DFT results

optB86b-vdW run on monoclinic SnGeSTe [#6], +0.5% biaxial strain in the (100) plane finished: E_strained − E_unstrained = 0.277 meV atom⁻¹, average in-plane normal stress (+ tensile, − compressive) = 0.330 GPa
PBEsol run on orthorhombic Ga3AsN2 [#36] finished: mean atomic volume = 14.3 A^3/atom
HSE06 run on hexagonal tantalum aluminum carbide Ta3AlC2 [#194], +1.5% uniaxial strain along [0001] finished: wavenumber of the lowest-lying optical phonon at the Brillouin zone centre (negative if imaginary) = 48.55 1/cm
MS-PBEl run on tetragonal intermetallic Zr4IrGa [#97] finished: mean atomic volume = 20.0 A^3/atom
SCAN+rVV10 run on rhombohedral Sc2SeS [#166] (remark: doubtful: it includes the strain energy of another functional's geometry) finished: heat of formation = -2.00 eV per atom
HSE12s run on Ag2CuAl [Imm2], on the lattice of Ag2CuIn finished: calculated energy band gap = 0.00 eV
N12 run on monoclinic copper iridium sulfide CuIrS2 [#11] (remark: doubtful) finished: calculated energy band gap = 1.01 eV
HSE06 run on rhombohedral cesium lanthanum thallium iodide CsLaTl2I6 [#146] finished: wavenumber of the lowest-lying optical phonon at the Brillouin zone centre (negative if imaginary) = 20.71 1/cm
HSE06 run on orthorhombic HfZnCu2S2Te2 [#42], at 4 GPa finished: mean atomic volume = 22.6 A^3/atom
r2SCAN+SOC run on MoAg2 [R-3m] finished: D(E) averaged from about 0.2 eV below to about 0.2 eV above E_F = 0.663 states/eV per atom, mean Fermi speed = 6.234 10⁵ m/s
PET-MAD-S 1.6 (machine-learned potential) run on cubic cesium sodium cadmium fluoride Cs2NaCdF6 [#225] finished: mean atomic volume = 17.6 A^3/atom
MACE-MPA-0 (machine-learned potential) run on cubic intermetallic CoRh2In [#225] finished: G_H = 37.01 GPa, modulus of elasticity (Hill average) = 103.7 GPa, stiffness matrix element C11 = 182.9 GPa, stiffness matrix element C12 = 171.1 GPa, stiffness matrix element C44 = 96.73 GPa, Poisson's ratio (Hill) = 0.401